We ran WC on the (11-20) facet of InGaP2 (R-3m) (6.0 Å slab) and found that its ionization potential (IP) is 4.66 eV.
When FeSc2Ge2 (Immm) is calculated with PBEsol, the magnetic moment per atom is 0.06 μ_B/atom.
When Cs2RuCl6 (Fm-3m) is calculated with r²SCAN+D3(BJ), the magnetic moment per atom is 0.22 μ_B/atom.
We ran r²SCAN on neutral antisite Pd on the Al sublattice in Pd4In3Al (P4/mmm) (vs. pure elements, 32 atoms/cell) (remark: doubtful) and found that its E_f is 1.30 eV.
When CrFe5Al4 (P4/mmm) is calculated with OFR2, the density of electronic states g(E) within roughly 0.4 eV on either side of the Fermi level is 1.019 states/eV per atom, the spin polarization near EF is -21.91 % and the largest local magnetic moment (spin contribution) is 0.776 μ_B.
When Cr at the Mo position in ZnMoO4 (P2_1/c) (1 of 4 replaced) is calculated with CAM-B3LYP (remark: doubtful: the cell isn't fully relaxed), the calculated widest band gap in the vicinity of the Fermi level is 7.885 eV and the calculated ε(lowest unoccupied) − ε(highest occupied) is 7.885 eV. In the lab, undoped ZnMoO4 (wolframite, P2/c) shows a band gap of 3.22 eV.
We ran WC on CsCl-type CoSi and found that its density of electronic states g(E) within roughly 0.4 eV on either side of the Fermi level is 0.698 states/eV per atom, its spin polarization near EF is -36.33 % and its largest local magnetic moment (spin contribution) is 0.490 μ_B.
We ran r²SCAN on neutral antisite Cd on the Te sublattice (site 3 of 3) in Pb2Cd6Se5Te3 (P1) (32-atom simulation cell) and found that its average outward displacement of the defect's nearest neighbors is -0.036 angstrom and its maximum host-atom displacement Δr_max is 1.370 angstrom.
We ran PBEsol on MgLaCu2Ga2 (P-3m1) and found that its volume is 18.4 Å^3/atom.
When Zn at the Ag position (11-fold site) in Au2Ag7 (P-62m) (1 of 21 replaced) is calculated with r²SCAN+SOC, the density of electronic states g(E) within roughly 0.4 eV on either side of the Fermi level is 0.249 states/eV per atom.
We ran PBEsol on the (11-20) surface of Sc4Cu2ZnAl (R-3m) (7.0 Å film) and found that its calculated band gap is 0.00 eV.
When a neutral Ti vacancy (site 3 of 3) in Ti4Mo3Al9 (P4/mmm) (32-atom cell) is calculated with r²SCAN, the density of electronic states g(E) within roughly 0.4 eV on either side of the Fermi level is 0.577 states/eV per atom.
When the (010) facet of Pb3CdSnTe5 (Cm) (6.7 Å slab) is calculated with HSE06, the EA is 4.10 eV.
When Se at the N position in Ti2N (P-3m1) (1 of 9 replaced) is calculated with OFR2 (remark: doubtful: it includes the strain energy of another functional's geometry), the substitution energy is 4.20 eV.
We ran SevenNet-l3i5 (machine-learned potential) on LiScRu2O6 (Pmc2_1) and found that its E_form is -1.72 eV atom⁻¹.
When the (001) facet of PtBi2 (Pnnm) (10.4 Å slab) is calculated with HISS+SOC, the WF is 4.52 eV.